crystal; symmetry; functional; volume [Å³/atom]
CaSiO2; P21; r2SCAN; 14.8